Simulation summary

- orthorhombic InSbS3 [Pnma], carriers: electrons: HSE06 with spin-orbit coupling where it matters, at 300 K n-type DOS effective mass md* at the HSE06 level 0.96 m_e